| Formula | Symmetry | System | Functional | Remark | Result |
|---|---|---|---|---|---|
| hexagonal LiO | P63/mmc | Ag substituting for Li (site 2 of 2), 1 in 16 | r2SCAN+rVV10 | - | substitution energy E_sub 6.1 eV |
| Sn5InNi3 | P6/mmm, no. 191 | neutral point defect Va_Sn (next to 6 Ni), 27-atom host supercell | DFT-r2SCAN | - | D(E) averaged from about 0.4 eV below to about 0.4 eV above E_F 0.558 states/eV per atom |
| MnCrY2O6 | P21/c, no. 14 | (010) face, d_slab = 5.6 Å | DFT-HSE06 | not the ground state | magnetic moment per atom 0.7 μB per atom |
| orthorhombic perovskite ScYO3 | - | point defect La_Y, substitution level 1/8 | PET-OMat-S (machine-learned potential) | - | substitution energy E_sub 0.3 eV |
| Ni5Rh4Fe4 | P-1, no. 2 | - | r2SCAN+rVV10 | - | D(E) averaged from about 0.4 eV below to about 0.4 eV above E_F 0.680 states/eV per atom; spin polarisation of the electronic states near the Fermi level -35.10 %; maximum spin magnetic moment on a single atom 3.254 μB |
| VMg3O4 | Pm-3m, no. 221 | neutral point defect Va_V, 32-atom host supercell | DFT-r2SCAN | - | average displacement of first-nearest-neighbor atoms away from the defect site 0.138 angstrom; maximum change in position of a host atom 0.141 angstrom |
| Zr8N2O3 | C2/m | - | DFT-r2SCAN | - | a 10.51 angstrom; lattice constant b 6.489 angstrom; c lattice constant 5.665 angstrom; D_calc 6.929 g/cm³; average distance from each atom to its closest neighbor 2.245 angstrom; cell angle beta (conventional cell) 90.32 ° |
| Zn3Zr | Pm-3m, no. 221 | point defect Sc_Zr, substitution level 1/8 | r2SCAN+SOC | - | D(E) averaged from about 0.4 eV below to about 0.4 eV above E_F 0.615 states/eV per atom |
| CuRh5Fe4 | P4/mmm, no. 123 | - | DFT-PBEsol | - | magnetic moment per atom 1.8 μB per atom |
| AlPd4Mg3 | I4/mmm, no. 139 | - | r2SCAN+D3(BJ) | - | D(E) averaged from about 0.4 eV below to about 0.4 eV above E_F 0.365 states/eV per atom |
| Sn4AuNi2 | C2/m, no. 12 | - | DFT-r2SCAN | - | a 7.347 angstrom; lattice constant b 4.239 angstrom; c lattice constant 9.206 angstrom; D_calc 9.485 g/cm³; average distance from each atom to its closest neighbor 2.640 angstrom; mean bond length at the Au site for 8-fold coordination 2.813 angstrom |
| AgPdO2 | C2/m, no. 12 | (100) face, d_slab = 5.7 Å | MS0 | doubtful: it includes the strain energy of another functional's geometry | surface energy σ 1.0 J m-2 |
| HfS2 | R-3m, no. 166 | 2D sheet, 3 ML | HSE12 | - | ionization energy 7.2 eV |
| Ga6RhSr2 | - | film with its surfaces parallel to the (10-10) planes, ~10 Å thick, indexed on the ordered crystal's axes | DFT-PBEsol | - | a 5.771 angstrom; lattice constant b 5.996 angstrom; average distance from each atom to its closest neighbor 2.685 angstrom; thickness d from the bottommost to the topmost atom 9.043 angstrom |
| Co4Mo3NbSi4 | Pm, no. 6 | - | DFT-HSE06 | - | formation energy per atom -0.4 eV per atom |
| Zn5RhY6 | C2/m, no. 12 | - | DFT-r2SCAN | - | D(E) averaged from about 0.4 eV below to about 0.4 eV above E_F 0.614 states/eV per atom |
| TaSr2N3 | C2/c, no. 15 | - | SCAN | - | calculated largest gap near E_F 2.885 eV; calculated energy separation between the highest filled and lowest empty states 2.885 eV |
| Cu5AuPt2 | I4/mmm, no. 139 | point defect Pd_Cu (next to 8 Cu and 4 Pt), substitution level 1/20 | r2SCAN+rVV10 | - | D(E) averaged from about 0.4 eV below to about 0.4 eV above E_F 0.421 states/eV per atom |
| Pt2Ni5 | I4/mmm | (001) surface, 12.0 Å film | PBEsol+DMFT | - | maximum long-time d-shell magnetic moment in the paramagnetic phase 0.393 μB; largest instantaneous d-shell magnetic moment 1.056 μB; mass enhancement m*/m 2.066 |
| AlCoNiCu | Pmmm | - | DFT-r2SCAN | - | magnetic moment per atom 0.2 μB per atom |
| W2SSeTe2 | P3m1, no. 156 | neutral point defect Va_S, 24-atom host supercell | DFT-HSE06 | - | calculated largest gap near E_F 0.300 eV; calculated energy separation between the highest filled and lowest empty states 0.300 eV |
| CoRhNb2 | P4/mmm, no. 123 | - | DFT-r2SCAN | - | V/N 15 Å3/atom |
| RuLaBa2O6 | R-3, no. 148 | point defect Sc_Ba, substitution level 1/6 | DFT-r2SCAN | not the ground state | net magnetic moment of the simulation cell (spin only) 8 μB; maximum spin magnetic moment on a single atom 1.698 μB |
| AlNiRh2 | P4/mmm, no. 123 | point defect Si_Al, substitution level 1/8 | MVS | doubtful: the average over energy may be far from the value at the Fermi level itself, and can even change the other way | D(E) averaged from about 0.4 eV below to about 0.4 eV above E_F 0.988 states/eV per atom |
| Zn2AgBO4 | I-42m, no. 121 | (100) face, d_slab = 7.1 Å | DFT (LDA) | - | calculated VBM–CBM gap 0.7 eV |
| Y2Co2Zn | P4/mbm | Li substituting for Zn, 1 in 6 | DFT-r2SCAN | - | D(E) averaged from about 0.4 eV below to about 0.4 eV above E_F 0.814 states/eV per atom; spin polarisation of the electronic states near the Fermi level -34.34 %; net magnetic moment of the simulation cell (spin only) 12.06 μB; maximum spin magnetic moment on a single atom 1.520 μB |
| Al3InAs2Sb2 | Cm, no. 8 | point defect Ga_In, substitution level 1/4 | vdW-DF | - | calculated largest gap near E_F 0.749 eV; calculated energy separation between the highest filled and lowest empty states 0.749 eV |
| PtBa2Si | Amm2, no. 38 | point defect Ge_Si, substitution level 1/8 | DFT-r2SCAN | - | substitution energy E_sub -0.2 eV |
| ZnRhIrSi | F-43m, no. 216 | neutral point defect Si_Ir, 64-atom host supercell | DFT (LDA) | - | D(E) averaged from about 0.4 eV below to about 0.4 eV above E_F 0.443 states/eV per atom |
| BiAg2BaAs | P4/nmm, no. 129 | point defect Sr_Ba, substitution level 1/8 | TM | - | D(E) averaged from about 0.4 eV below to about 0.4 eV above E_F 0.269 states/eV per atom |
| TaGe | P213, no. 198 | point defect Si_Ge, substitution level 1/16 | DFT-PBEsol | - | substitution energy E_sub -0.3 eV |
| NaSr2TlCl6 | R3 | - | DFT-HSE06 | - | calculated largest gap near E_F 5.429 eV; calculated energy separation between the highest filled and lowest empty states 5.429 eV |